Computed values

ωB97X-D3(BJ) run on reactant complex of the gas-phase ligand exchange Ti(N(CH3)2)3Cp + Zn(C2H5)2 → Ti(N(CH3)2)2(C2H5)Cp + Zn(N(CH3)2)(C2H5), spin-zero state finished: Zn–N distance (bond formed in the reaction) = 2.37 Å, Zn-N Mayer bond order (bond formed by the reaction) = 0.13